We ran r²SCAN+rVV10 on monoclinic ordered Si$_{0.5}$Ge$_{0.5}$ in C2/c (remark: doubtful: it includes the strain energy of another functional's geometry) and found that its ΔE$_{f}$ is 0.17 eV per atom.
We ran DFT (LDA) on monoclinic ordered Cs$_{0.5}$Rb$_{0.5}$LaSi$_{4}$ in C2 and found that its ΔE$_{f}$ is -0.17 eV per atom.
We ran PBE0+D3(BJ) on K2Na2H4Se3S in Cm and found that its calculated band-gap energy is 4.24 eV.
When tetragonal ZrPbGeSiO$_{8}$ in I$\bar{4}$ is calculated with B3LYP (remark: doubtful: it includes the strain energy of another functional's geometry), the enthalpy of mixing ΔH$_{mix}$ from the I$\bar{4}$ end members Zr$_{2}$GeSiO$_{8}$ and Pb$_{2}$GeSiO$_{8}$ is -5.383 meV atom⁻¹.
When a neutral zirconium-site vacancy (14-fold site) in monoclinic Zr$_{2}$TiPtSi$_{4}$ in Pm (pure-element reservoirs, 32-atom supercell) is calculated with DFT-r2SCAN, the formation enthalpy is 3.31 eV.
When monoclinic SnGe$_{2}$CSi$_{8}$ in Cm is calculated with GFN1-xTB (tight binding), the density of states N(E) averaged over approximately E$_{F}$ ± 0.4 eV is 0.152 states/eV per atom and the highest phonon frequency at q = 0 for the cell used in the calculation is 618.3 1/cm.
We ran CHGNet 0.3.0+D3(BJ) (machine-learned potential) on the (001) face of monoclinic zinc selenate in P2/c (9.6 Å thick) (remark: doubtful: the cells may differ in a second way, such as a distortion that only some of them made, so their differences needn't come from the stated change) and found that its surface energy σ is -0.19 J/m2.
We ran DFT (LDA) on the (100) face of orthorhombic RhCo in Pmmn (6.5 Å thick) and found that its mean distance to the closest neighbouring atom is 2.419 angstrom, its slab thickness between the outermost nuclei is 5.078 angstrom and its smallest interatomic separation is 2.347 angstrom.
We ran RPBE on monoclinic Pd$_{3}$IrCo$_{6}$ in Pm (remark: doubtful: it includes the strain energy of another functional's geometry) and found that its enthalpy of mixing ΔH$_{mix}$ from the R$\bar{3}$m end members Ir$_{2}$Co$_{3}$ and Pd$_{2}$Co$_{3}$ is 13.46 meV atom⁻¹.
When a neutral germanium-site vacancy in rhombohedral germanium selenide (32-site supercell) is calculated with DFT (LDA), the calculated energy separation between the highest filled and lowest empty states is 0.000 eV.
We ran DFT-PBEsol on monoclinic lithium niobate in C2/c and found that its total (electronic + ionic) dielectric constant is 20.4. In the lab, LiNbO3 (R3c) shows a static permittivity of 28 (single crystal, 298 K, component along modulating field).
When the (001) face of rutile germanium dioxide (5.8 Å thick) is calculated with PBE+rVV10L (remark: doubtful: it includes the strain energy of another functional's geometry), the surface energy σ is 1.23 J/m2.